{"compound": "amorphous SiO₂ surface with an OH density of 4.1 nm⁻²", "system": "reaction C2H3O2* + H* → AcOH at a full inhibitor layer of acetic acid (bound by AcOH + OH* → C2H3O2* + H2O; 3.4 per nm²), 1.45 nm² cell", "method": "ωB97M-V//r2SCAN+rVV10", "remark": "r2SCAN+rVV10 missed its lab check on layers' densities and losses; one patch of a glass that a learned potential made; the slab has a lower form", "activation barrier [eV]": 1.59, "reaction energy (to the adsorbed products) [eV]": 0.87, "reaction energy (to the separated products) [eV]": 1.68, "desorption energy of the gaseous product [eV]": 0.81}
{"compound": "(111) surface of silicon with every outermost atom terminated by a single hydrogen atom", "system": "etch step (*Si)3Si• + HBr(g) → (*Si)3SiBr + H(g) (the dangling bond taking Br from HBr), 1.15 nm² cell", "method": "r2SCAN+rVV10", "remark": "this method missed its lab check on barriers; semilocal DFT tends to lower or remove radicals' barriers", "activation barrier (from the adsorbed state) [eV]": 0.51, "transition-state energy (relative to the separated reactants) [eV]": 0.21, "reverse barrier (from the adsorbed products) [eV]": 0.04, "overall barrier (largest rise from any state to a later one, desorption included) [eV]": 0.51}
{"compound": "bare TiN(100)", "system": "reaction PhSH → SPh* + H* (by S-H scission, on the surface's metal atoms; PhSH = benzenethiol), 1.16 nm² cell", "method": "rev-vdW-DF2//r2SCAN+rVV10", "remark": "r2SCAN+rVV10 missed its lab check on barriers; a structure isn't fully relaxed", "activation barrier (from the adsorbed state) [eV]": 0.39, "transition-state energy (relative to the separated reactants) [eV]": -0.64}
{"compound": "bare copper(111)", "system": "reaction FC6H4NH2 → C6H5FN* + H* (by N-H scission), 0.88 nm² cell", "method": "rev-vdW-DF2//r2SCAN+rVV10", "remark": "r2SCAN+rVV10 missed its lab check on barriers", "activation barrier (from the adsorbed state) [eV]": 1.60, "transition-state energy (relative to the separated reactants) [eV]": 0.72}
{"compound": "Al(111) + 3.6 Cl nm⁻² (terrace)", "system": "etch step *AlCl2 + *Cl → AlCl3(g) (the Al is an adatom, and takes Cl from the terrace), 1.10 nm² cell", "method": "RPBE//r2SCAN+rVV10", "remark": "not checked against measurements", "activation barrier [eV]": 0.08, "overall barrier (largest rise from any state to a later one, desorption included) [eV]": 0.31}
{"compound": "clean Si(001)-2×1", "system": "reaction GeH4(g) → GeH3* + H* (dissociative adsorption) at the two atoms of one dimer (bare Ge and bare Ge), 2.36 nm² cell", "method": "rev-vdW-DF2//r2SCAN+rVV10", "remark": "r2SCAN+rVV10 missed its lab check on barriers", "activation barrier (from the adsorbed state) [eV]": 0.66, "transition-state energy (relative to the separated reactants) [eV]": 0.27, "reverse barrier [eV]": 1.73, "overall barrier (largest rise from any state to a later one) [eV]": 0.66}
{"compound": "a-Si₃N₄ (NH₂ areal density = 4.3 nm⁻², NH areal density = 4.3 nm⁻²)", "system": "etch step (*N)2SiF2 + HF(g) → (*N)SiF3 + *NH (HF breaking the Si-N back bond, with a neighbouring group of the surface as the proton's relay; once the site has reacted with 1 HF; the site also has a dative bond to *NH), at the Si that starts bonded to F at 1.64, F at 1.68, N at 1.86, N at 1.96 and N at 1.97 Å, whose 1.86 Å bond breaks, 1.16 nm² cell", "method": "HSE06-D3(BJ)//r2SCAN+rVV10", "remark": "r2SCAN+rVV10 missed its lab check on barriers; its edge-sharing tetrahedra may be unusually reactive; one patch of a glass that a learned potential made; one site of one small amorphous model; the surface is metastable, as it has a lower form", "activation barrier (from the adsorbed state) [eV]": 1.26, "transition-state energy (relative to the separated reactants) [eV]": 0.41}
{"compound": "clean GaN(10-10)", "system": "reaction C3H8(g) → CH(CH3)2* + H* (dissociative adsorption; CH(CH3)2 goes to the Ga atom and H to the N atom) at two bonded surface atoms (bare Ga and bare N), 1.32 nm² cell", "method": "rev-vdW-DF2//r2SCAN+rVV10", "remark": "r2SCAN+rVV10 missed its lab check on barriers", "activation barrier (from the adsorbed state) [eV]": 1.16, "transition-state energy (relative to the separated reactants) [eV]": 0.76, "reverse barrier [eV]": 2.34, "overall barrier (largest rise from any state to a later one) [eV]": 1.16}
{"compound": "bare molybdenum(110)", "system": "reaction Mo(PhEt)2 → Mo(PhEt)* + PhEt* (Mo(PhEt)2 = bis(ethylbenzene)molybdenum), 1.12 nm² cell", "method": "RPBE//r2SCAN+rVV10", "remark": "r2SCAN+rVV10 missed its lab check on barriers; a higher saddle may lie on the way; crowded by its periodic images; the adsorbed molecule has a nearly broken bond; the saddle may be that of another motion", "activation barrier (from the adsorbed state) [eV]": 0.13}
{"compound": "H-terminated In₀.₂₅Ga₀.₇₅N(0001) apart from the reaction site", "system": "reaction Mg(C5H5)2(g) + NH2* → NH(MgC5H5)* + C5H6(g) (exchange with a surface group; the two bonds swap partners) at a surface Ga atom, H on three top atoms in four, a neighbouring Ga bears H, 1.11 nm² cell", "method": "rev-vdW-DF2//r2SCAN+rVV10", "remark": "not checked against measurements; a barrierless path may exist; a higher saddle may lie on the way; one random arrangement of the alloy; the saddle covers only a later part of the step", "activation barrier (from an intermediate) [eV]": 1.25, "transition-state energy (relative to the separated reactants) [eV]": -0.37, "reverse barrier (from an intermediate) [eV]": 1.09, "overall barrier (largest rise from any state to a later one, desorption included) [eV]": 1.61}
{"compound": "bare tungsten(110)", "system": "reaction [C5H7O2]* + Mo(C6H6)2 → [C5H7O2]Mo(C6H6)* + C6H6 at a full inhibitor layer of acetylacetone (enol) (bound by Hacac → C5H7O2* + ½ H2; 2.7 per nm²), 1.48 nm² cell", "method": "r2SCAN+rVV10", "remark": "not checked against measurements; from a constrained structure, not a true saddle", "activation barrier (from the adsorbed state) [eV]": 2.26}
{"compound": "amorphous Si2N2O with 1.7 NH2, 3.4 OH and 3.4 NH per nm²", "system": "reaction O-H* + Ru(tmm)(CO)3 → O-Ru(CO)3(tmm·H)* (Ru(tmm)(CO)3 = tricarbonyl(trimethylenemethane)ruthenium), 1.18 nm² cell", "method": "HSE06-D3(BJ)//r2SCAN+rVV10", "remark": "r2SCAN+rVV10 missed its lab check on barriers; its edge-sharing tetrahedra may be unusually reactive; one patch of a glass that a learned potential made; the slab has a lower form", "activation barrier (from the adsorbed state) [eV]": 1.14, "transition-state energy (relative to the separated reactants) [eV]": 0.35}
{"compound": "amorphous HfO₂ surface with an OH density of 6.7 nm⁻²", "system": "reaction O-H* + benzaldehyde → O-(benzaldehyde·H)*, 1.19 nm² cell", "method": "optB88-vdW//r2SCAN+rVV10", "remark": "r2SCAN+rVV10 missed its lab check on barriers; one patch of a glass that a learned potential made", "activation barrier (from the adsorbed state) [eV]": 1.13, "transition-state energy (relative to the separated reactants) [eV]": -0.28}
{"compound": "fluorinated wurtzite ZnO(101̄0) with 11.9 F/nm²", "system": "ligand transfer F* + Hhfac → hfac* + HF, which hands hfac to a top Zn atom (originally bonded to 4 F and 1 O), 1.34 nm² cell", "method": "r2SCAN+rVV10", "remark": "this method missed its lab check on barriers; a lower path may exist; the saddle may be that of another motion; the surface is metastable, as it has a lower form", "activation barrier (from the adsorbed state) [eV]": 0.45, "transition-state energy (relative to the separated reactants) [eV]": -0.54, "reverse barrier (from the adsorbed products) [eV]": 0.27, "overall barrier (largest rise from any state to a later one, desorption included) [eV]": 0.61}
{"compound": "hydroxylated α-Al2O3(0001), with 15.3 bridging OH per nm²", "system": "reaction O-H* + Ir(acac)3 → O-Ir(acac)2* + Hacac (first ligand exchange), 1.37 nm² cell", "method": "ωB97M-V//r2SCAN+rVV10", "remark": "r2SCAN+rVV10 missed its lab check on barriers; a higher saddle may lie on the way; crowded by its periodic images", "activation barrier (from the adsorbed state) [eV]": 1.36, "reverse barrier (from the adsorbed products) [eV]": 0.02}
{"compound": "amorphous Ta₂O₅ surface with an OH density of 4.7 nm⁻²", "system": "reaction C4H9S* → C4H8 + S* + H* at a full inhibitor layer of butanethiol (bound by BuSH + OH* → C4H9S* + H2O; 3.1 per nm²), 1.27 nm² cell", "method": "rev-vdW-DF2//r2SCAN+rVV10", "remark": "r2SCAN+rVV10 missed its lab check on layers' densities and losses; one patch of a glass that a learned potential made; the slab has a lower form", "activation barrier [eV]": 1.82, "reaction energy (to the adsorbed products) [eV]": 1.40, "reaction energy (to the separated products) [eV]": 1.89, "desorption energy of the gaseous product [eV]": 0.49}
{"compound": "borophosphosilicate glass with three B and two P to 14 Si (modelled as Si28B6P4O75)", "system": "reaction B-O + H2O → B-OH + H-O of one molecule with one B-O bond, at the bond with the lowest transition state found", "method": "r2SCAN on r2SCAN+rVV10 geometries", "remark": "barely checked against measurements; the glass is a bond-switching model; probably about 0.2 eV too low, to judge by coupled cluster on molecules", "activation barrier (from the molecule's lowest state beside the bond) [eV]": 0.83}
{"compound": "bare platinum(111)", "system": "reaction MoCl5 → MoCl4* + Cl*, 1.07 nm² cell", "method": "optB88-vdW//r2SCAN+rVV10", "remark": "r2SCAN+rVV10 missed its lab check on barriers; includes a change of the surface's moments; its electronic state is in doubt", "activation barrier (from the adsorbed state) [eV]": 0.15}
{"compound": "non-crystalline InGaZnO₄ with an adsorbate-free surface", "system": "reaction MoO2Cl2 → MoO2Cl* + Cl* (dissociative adsorption), 1.16 nm² cell", "method": "rev-vdW-DF2//r2SCAN+rVV10", "remark": "r2SCAN+rVV10 missed its lab check on barriers; one patch of a glass that a learned potential made", "activation barrier (from the adsorbed state) [eV]": 0.71, "transition-state energy (relative to the separated reactants) [eV]": -1.81, "reverse barrier [eV]": 0.20}
{"compound": "hydrogen-terminated Ge(110) surface", "system": "reaction GeH4(g) + H* → GeH3* + H2(g) (exchange with a surface group; the molecule's Ge atom gives one of its own H atoms to the leaving group, and takes the surface's) at a surface Ge atom, 1.36 nm² cell", "method": "r2SCAN+rVV10", "remark": "not checked against measurements; the saddle covers only part of the step", "activation barrier (from the adsorbed state) [eV]": 2.06, "transition-state energy (relative to the separated reactants) [eV]": 1.92, "reverse barrier (from the adsorbed products) [eV]": 2.33, "overall barrier (largest rise from any state to a later one, desorption included) [eV]": 2.06}
{"compound": "adsorbate-free Ru(0001)", "system": "reaction Me* + H* → CH4 (ligand's removal by adsorbed hydrogen; following CH4 → Me* + H*), 1.01 nm² cell", "method": "RPBE//r2SCAN+rVV10", "remark": "not checked against measurements", "activation barrier [eV]": 0.87, "reverse barrier (from the adsorbed products) [eV]": 0.81}
{"compound": "clean Si(001)-(2×1) surface, εxx = εyy = +1.5%", "system": "reaction As (adatom) + Si (top layer) → As (top layer) + Si (adatom) (an adatom's exchange into the top layer), 2.44 nm² cell", "method": "RPBE//r2SCAN+rVV10", "remark": "not checked against measurements; a bare dimer is flat rather than buckled in some state; a structure isn't fully relaxed; on this stretched face a flat dimer may be lower; the path was followed in a higher electronic state", "activation barrier [eV]": 1.30, "reverse barrier (from an intermediate) [eV]": 1.37}
{"compound": "otherwise H-covered diamond(111)", "system": "reaction CH3* → CH2* + H* (decomposition of an adsorbed fragment; the group's H moves to a surface C atom that is two bonds from its site) at two neighbouring top atoms (C-CH3 and bare C), 0.88 nm² cell", "method": "rev-vdW-DF2//r2SCAN+rVV10", "remark": "r2SCAN+rVV10 missed its lab check on barriers", "activation barrier [eV]": 1.09, "reverse barrier [eV]": 1.02}